Simulation summary

Task: estimate the r2SCAN with HSE06 band edges result for the magnesium self-interstitial in Mg4ZrN4 (P-1, #2) (growth conditions giving the lowest defect formation energy) (remark: further charges may be stable).
Answer: formation energy with the Fermi level at midgap 1.33 eV

Q: What does r²SCAN give for a PtSnO4(100) slab (I4_1md, #109) (outermost layer O, subsurface PtSnO2)?
A: The outward relaxation of surface O atoms relative to the slab center is 0.01 Å.

Task: estimate the r2SCAN+rVV10 with HSE06 band edges result for a nitrogen substitutional on oxygen in PdGeO4 (C2/m, #12) (4i site at (0.39, 0, 0.14), in equilibrium with the host's decomposition products).
Answer: formation energy with the Fermi level at midgap 4.31 eV

Task: estimate the HSE result for a sulfur substitutional on oxygen adjacent to the copper interstitial in monoclinic HfO2 (P2_1/c, #14) (remark: a level of S_O–Cu_i may be missing).
Answer: binding energy of the complex for Fermi energy at mid-gap (positive means attraction) 0.79 eV, binding energy of the complex for Fermi energy at the conduction band edge (positive means attraction) 0.85 eV and binding energy of the complex for neutral defects (positive means attraction) 0.81 eV

Q: What does r2SCAN with HSE06 band edges give for In vacancy in Sc4In2O9 (P-3c1) (in the growth that favours it most)?
A: The formation energy with the Fermi level at midgap is 2.04 eV.

Task: estimate the r²SCAN result for the (101) surface of SrCuSeF (P4/nmm) (ending in Se over CuF).
Answer: calculated band gap energy at the crystal face 1.40 eV

Task: estimate the r²SCAN result for a random solid solution of IrAl0.233Y0.767 (Pm-3m, #221).
Answer: E_f -0.8 eV/atom

Task: estimate the r²SCAN result for a Ti3AlN(010) slab (Cmcm, #63) (outermost layer a half layer of Al, subsurface 2 Ti).
Answer: surface energy per unit area 2.3 J/m^2

Task: estimate the DD-RSH-CAM result for a chlorine substitutional on oxygen in Au2O(SeO3)2 (Pba2, #32) (Wyckoff site 2a, x = 0, y = 0, z = 0.69).
Answer: (+/0) CTL above the VBM 2.62 eV, (+/0) CTL below the CBM 1.54 eV, (0/-) CTL above the VBM 2.87 eV and (0/-) CTL below the CBM 1.29 eV

Q: What does r²SCAN give for the (110) surface of CuNiCr4Se8 (F-43m) (ending in half a plane of Cr2Se4 over CuNiCr2Se4)?
A: The work function is 5.4 eV.

Q: What does r2SCAN+rVV10 give for a random solid solution of GeSnS (50% Ge) (Pnma, #62)?
A: The mean atomic volume is 23 A^3/atom.

Task: estimate the r²SCAN result for the (112) surface of U4Al7Si5 (I4/mmm) (ending in U4Al7Si5 over U4Al7Si5).
Answer: work function 3.7 eV